Simulation summary

ωB97M-V//ωB97X-D3(BJ) predicts that the dissociation of ZrCl(NH2)2 into Zr(NH2)2 and Cl in the gas phase (remark: not checked against measurements; a ground state's spin is unsure; spin-contaminated) has a bond dissociation energy at 0 K of 5.48 eV.
scalar-relativistic r²SCAN predicts that the O–Rb pair (neutral atoms, isolated) (lowest unrestricted SCF solution located) has a net number of unpaired spins (1 Å apart) of 1, a net number of unpaired spins (1.1 Å apart) of 1, a net number of unpaired spins (1.2 Å apart) of 1, a net number of unpaired spins (1.3 Å apart) of 1, a net number of unpaired spins (1.4 Å apart) of 1 and a net number of unpaired spins (1.5 Å apart) of 1.
PBEsol on r²SCAN geometries predicts that the model's only Hf atom bonded to six O and one N in the amorphous HfO2 in a stack of TiN(001)–amorphous HfO2–TiN(001) junction with O added at an areal density of 5.2 nm⁻² (remark: atoms' shifts narrowly missed their lab check; one small model of the interface; the stack has a lower, rebuilt form; the shift's zero is unsure by a few tenths of an eV; the frozen core made Hf's shifts 21% too large in test molecules) has an initial-state Hf 4f binding-energy shift (relative to the mean line 3 to 5.5 Å from the metal in the amorphous HfO2) of -0.29 eV.
transition-state theory on ωB97M-V//PBE0-D3(BJ) predicts that the gas-phase reaction SbH2(iBu) → SbH + isobutane (remark: not checked against measurements; the products need a change of spin) has a log10 of the high-pressure rate constant in s⁻¹ (200 °C) of -6.7, a log10 of the high-pressure rate constant in s⁻¹ (300 °C) of -3.2 and a log10 of the high-pressure rate constant in s⁻¹ (400 °C) of -0.8.
GGA-PBEsol predicts that Mg-Ge co-doped wurtzite GaN with 8.33% Mg and 8.33% Ge on the cation sites (0 GPa, Ga40Mg4Ge4N48 quasirandom supercell, single configuration) (remark: not checked against measurements) has a static permittivity perpendicular to c (at fixed strain) of 10.24 and a static permittivity along c (at fixed strain) of 11.37.
HSE06+rVV10 on r²SCAN+rVV10 geometries predicts that single platinum adatom on suspended monolayer PtSe2 (1T polytype) without defects (adatom at its adsorption site, supercell with 48 sheet atoms) has a highest filled level relative to the vacuum (on the atom's side) of -5.83 eV and a lowest empty level relative to the vacuum (on the atom's side) of -4.49 eV.
LAK on r²SCAN geometries gives an H atom (neighbours Zn at 1.59 Å (which has 3 O), Zn at 1.72 Å (3 O); nearest O at 2.45 and 2.66 Å) at interstitial H (charge 0; as H on metal; nearest metals Zn at 1.6 Å, Zn at 1.7 Å, Zn at 2.6 Å, Zn at 2.7 Å and Ga at 3.3 Å) in a-GaZnO (Ga:Zn = 1:5) (remark: a learned potential made the glass; the structure isn't a minimum in HSE06; this form is never the stable one in HSE06) an isotropic ¹H hyperfine coupling of 308 MHz, a principal ¹H hyperfine value (smallest in size) of 306 MHz, a principal ¹H hyperfine value (middle in size) of 307 MHz and a principal ¹H hyperfine value (largest in size) of 310 MHz.
RPBE//rev-vdW-DF2 gives the surface reaction NH* + O* → OH* + N* on the Al/Sc-terminated Al3Sc(111) surface an activation barrier from the separately adsorbed reactants of 1.71 eV.